Calculated properties

gas-phase reaction Si(NEtMe)(OMe)3 → SiH(OMe)3 + MeN=CHMe by ωB97M(2)//PBE0-D3(BJ) (remark: not checked against measurements) → activation enthalpy at 298 K (one step) 306.0 kJ/mol
gas-phase reaction Te(OiPr)2 → TeH(OiPr) + Me2CO by ωB97M-V//PBE0-D3(BJ) (remark: not checked against measurements) → activation enthalpy at 298 K (one step) 182.8 kJ/mol, Gibbs energy of activation at 298 K and 1 bar (one step) 181 kJ/mol, Gibbs energy of activation at 500 K and 1 bar (one step) 180 kJ/mol, Gibbs energy of activation at 700 K and 1 bar (one step) 179 kJ/mol
gas-phase abstraction Ru(PhEt)(chd) + OH → Ru(cyclo[C(CHCH3)CHCHCHCHCH])(chd) + H2O, PhEt: ethylbenzene, chd: 1,3-cyclohexadiene by r2SCAN-D4//ωB97X-D3(BJ) (remark: the same calculation in ωB97M-V missed its lab check on activation energies) → activation enthalpy at 298 K (from separated reactants, doublet path) -90.0 kJ/mol
the gas-phase reaction GaMe2(OiPr) + HF → GaMeF(OiPr) + CH4 by CCSD(T)//PBE0-D3(BJ) (remark: not checked against measurements; the barrier from the reactants' complex may be much higher) → activation enthalpy at 298 K (one step, from separated reactants) 40.7 kJ/mol
reaction of AlH(CH3)2 with Si2Cl6 to form Al(SiCl3)(CH3)2 and SiHCl3 in the gas phase by r2SCAN-D4//ωB97X-D3(BJ) (remark: not checked against measurements; a far lower saddle may exist) → activation enthalpy at 298 K (from separated reactants, singlet path) 49.0 kJ/mol
gas-phase reaction Co(MeCp)(CO)2 + H2 → CoH(CO)2 + MeCpH by r2SCAN-D4//PBE0-D3(BJ) (remark: not checked against measurements; the saddle lies below the separated products; the products need a change of spin; oxidative addition wasn't searched) → activation enthalpy at 298 K (one step, from separated reactants) 191.8 kJ/mol
the gas-phase reaction SiH3Ph → SiH2 + C6H6 by ωB97M(2)//PBE0-D3(BJ) (remark: not checked against measurements) → activation enthalpy at 298 K (one step) 284.0 kJ/mol
gas-phase reaction GaH2(OEt) → GaH3 + MeCHO by ωB97M(2)//PBE0-D3(BJ) (remark: not checked against measurements; the saddle lies below the separated products) → activation enthalpy at 298 K (one step) 126.3 kJ/mol
the gas-phase reaction BH2(vinyl) → BH + C2H4 by CCSD(T)//PBE0-D3(BJ) (remark: not checked against measurements; the saddle lies below the separated products) → activation enthalpy at 298 K (one step) 248.0 kJ/mol
gas-phase reaction Si(nPr)(OMe)3 + NH3 → Si(NH2)(OMe)3 + C3H8 by PBE0-D3(BJ) (remark: not checked against measurements; the barrier from the reactants' complex may be much higher) → activation enthalpy at 298 K (one step, from separated reactants) 194.0 kJ/mol, activation entropy at 298 K and 1 bar (one step, from separated reactants) -191 J/(mol K)
the gas-phase reaction HfCp2Cl2 + cyclo[NHSiH2NHSiH2] → Hf(cyclo[NSiH2NHSiH2])Cp2Cl + HCl, second reactant: a molecular model of a silazane ring of two Si; surface modeled: silicon nitride by ωB97M-V//ωB97X-D3(BJ) (remark: not checked against measurements; the saddle lies below the separated products; a structure keeps a stray imaginary mode) → activation enthalpy at 298 K (from separated reactants, singlet path) 29.3 kJ/mol
reaction of Hf(CH3O)4 with SiH4 to form Hf(CH3O)3(SiH3) and CH3OH in the gas phase by PBE0-D3(BJ)//ωB97X-D3(BJ) (remark: not checked against measurements; the saddle lies below the separated products) → activation enthalpy at 298 K (from separated reactants, singlet path) 130.3 kJ/mol